1. Ba$_{12}$Au$_6$Sb (Im$\bar{3}$): DFT (r2SCAN) shear elastic modulus 6.8 GPa, Young modulus 18.1 GPa, ν 0.33, D$_{calc}$ 6.32 g/cm³, B 17.8 GPa, Ranganathan–Ostoja-Starzewski anisotropy index 0.75
2. ikunolite (Bi$_4$S$_3$): r²SCAN+rVV10 shear elastic modulus 16.2 GPa, Young modulus 42.3 GPa, ν 0.31, D$_{calc}$ 7.76 g/cm³, B 30.8 GPa, Ranganathan–Ostoja-Starzewski anisotropy index 3.2; vs experiment: density = 7.97 g/cm³ (ikunolite)
3. Sr$_3$CoTa$_2$O$_9$ (P$\bar{3}$m1): r²SCAN+U shear elastic modulus 77.3 GPa, Young modulus 200 GPa, ν 0.29, D$_{calc}$ 7.08 g/cm³, B 160 GPa, Ranganathan–Ostoja-Starzewski anisotropy index 0.04
4. Sc2Zn3Ga (Pmm2): DFT (r2SCAN) shear elastic modulus 64.4 GPa, Young modulus 156 GPa, ν 0.21, D$_{calc}$ 5.73 g/cm³, B 86.5 GPa, Ranganathan–Ostoja-Starzewski anisotropy index 0.29
5. Ca$_3$Mg$_7$Zn$_4$ (C2/m): DFT (r2SCAN) shear elastic modulus 14.9 GPa, Young modulus 39.6 GPa, ν 0.33, D$_{calc}$ 2.81 g/cm³, B 38.9 GPa, Ranganathan–Ostoja-Starzewski anisotropy index 5.8
6. Nb$_2$O$_2$(SO$_4$)$_3$ (Pna2$_1$): DFT (r2SCAN) shear elastic modulus 23.8 GPa, Young modulus 59.8 GPa, ν 0.26, D$_{calc}$ 3.27 g/cm³, B 36.0 GPa, Ranganathan–Ostoja-Starzewski anisotropy index 1.1
7. Pd4Si (Cmmm): DFT (r2SCAN) shear elastic modulus 56.9 GPa, Young modulus 154 GPa, ν 0.35, D$_{calc}$ 9.95 g/cm³, B 175 GPa, Ranganathan–Ostoja-Starzewski anisotropy index 0.59; vs experiment: Pd4Si (amorphous): shear modulus = 35.5 GPa (293 K), Young's modulus = 87.9 GPa (298 K, pulse-echo), Poisson's ratio = 0.416 (293 K), density = 10.3 g/cm³ (298 K), bulk modulus = 182 GPa (298 K, metallic glass, derived from measured elastic constants)
8. ZrTiMoPd (F$\bar{4}$3m): DFT (r2SCAN) shear elastic modulus 68.7 GPa, Young modulus 182 GPa, ν 0.32, D$_{calc}$ 8.40 g/cm³, B 169 GPa, Ranganathan–Ostoja-Starzewski anisotropy index 0.12
9. RhPdPtSn (Pmmm): DFT (r2SCAN) shear elastic modulus 70.8 GPa, Young modulus 190 GPa, ν 0.34, D$_{calc}$ 13.8 g/cm³, B 203 GPa, Ranganathan–Ostoja-Starzewski anisotropy index 0.19
10. MoO$_2$Te (P$\bar{1}$): r²SCAN+U shear elastic modulus 32.3 GPa, Young modulus 89.1 GPa, ν 0.38, D$_{calc}$ 6.90 g/cm³, B 105 GPa, Ranganathan–Ostoja-Starzewski anisotropy index 3.3
11. Tb$_3$Zn$_{11}$ (Immm): DFT (r2SCAN) shear elastic modulus 44.3 GPa, Young modulus 113 GPa, ν 0.28, D$_{calc}$ 8.14 g/cm³, B 85.3 GPa, Ranganathan–Ostoja-Starzewski anisotropy index 0.96
12. TmCd2 (P6/mmm): DFT (r2SCAN) shear elastic modulus 36.3 GPa, Young modulus 91.9 GPa, ν 0.26, D$_{calc}$ 9.33 g/cm³, B 63.1 GPa, Ranganathan–Ostoja-Starzewski anisotropy index 0.33
13. Ir3Zn7 (C2/m): DFT (r2SCAN) shear elastic modulus 65.2 GPa, Young modulus 174 GPa, ν 0.33, D$_{calc}$ 12.6 g/cm³, B 175 GPa, Ranganathan–Ostoja-Starzewski anisotropy index 1.1
14. ZrAl$_2$Ge (I4/mmm): DFT (r2SCAN) shear elastic modulus 71.9 GPa, Young modulus 178 GPa, ν 0.24, D$_{calc}$ 5.23 g/cm³, B 113 GPa, Ranganathan–Ostoja-Starzewski anisotropy index 0.68
15. LaZnAsN (R3m): DFT (r2SCAN) shear elastic modulus 22.0 GPa, Young modulus 60.2 GPa, ν 0.37, D$_{calc}$ 5.86 g/cm³, B 74.7 GPa, Ranganathan–Ostoja-Starzewski anisotropy index 1.3
16. AgMn$_3$O$_8$ (C2/m): r²SCAN+U shear elastic modulus 31.2 GPa, Young modulus 80.9 GPa, ν 0.30, D$_{calc}$ 4.44 g/cm³, B 56.1 GPa, Ranganathan–Ostoja-Starzewski anisotropy index 2.3
17. Cs4SrSn3Se9 (R3): r²SCAN+rVV10 shear elastic modulus 11.0 GPa, Young modulus 27.9 GPa, ν 0.27, D$_{calc}$ 4.72 g/cm³, B 20.1 GPa, Ranganathan–Ostoja-Starzewski anisotropy index 0.16
18. Sc2GaSn3 (I41/amd): DFT (r2SCAN) shear elastic modulus 45.6 GPa, Young modulus 113 GPa, ν 0.24, D$_{calc}$ 6.47 g/cm³, B 70.9 GPa, Ranganathan–Ostoja-Starzewski anisotropy index 0.50
19. CsCu2IBrCl (P21/m): r²SCAN+rVV10 shear elastic modulus 8.6 GPa, Young modulus 22.3 GPa, ν 0.30, D$_{calc}$ 4.89 g/cm³, B 17.9 GPa, Ranganathan–Ostoja-Starzewski anisotropy index 1.2
20. PtS (P42/m): DFT (r2SCAN) shear elastic modulus 55.7 GPa, Young modulus 150 GPa, ν 0.34, D$_{calc}$ 11 g/cm³, B 159 GPa, Ranganathan–Ostoja-Starzewski anisotropy index 0.41; vs experiment: PtS (P42/mmc): density = 10.25 g/cm³
21. CuAg$_2$Al$_6$ (Immm): DFT (r2SCAN) shear elastic modulus 41.7 GPa, Young modulus 109 GPa, ν 0.31, D$_{calc}$ 4.65 g/cm³, B 97.2 GPa, Ranganathan–Ostoja-Starzewski anisotropy index 0.66
22. Ca8NiN2 (C2/m): DFT (r2SCAN) shear elastic modulus 15.8 GPa, Young modulus 41.0 GPa, ν 0.30, D$_{calc}$ 2.26 g/cm³, B 33.5 GPa, Ranganathan–Ostoja-Starzewski anisotropy index 1.3
23. Hf$_2$Ti$_3$In$_2$ (C2/m): DFT (r2SCAN) shear elastic modulus 44.0 GPa, Young modulus 115 GPa, ν 0.31, D$_{calc}$ 8.67 g/cm³, B 101 GPa, Ranganathan–Ostoja-Starzewski anisotropy index 1.9
24. FeC$_4$O$_4$·2H$_2$O (R$\bar{3}$): r²SCAN+U+rVV10 shear elastic modulus 11.2 GPa, Young modulus 30.6 GPa, ν 0.37, D$_{calc}$ 1.86 g/cm³, B 36.8 GPa, Ranganathan–Ostoja-Starzewski anisotropy index 3.4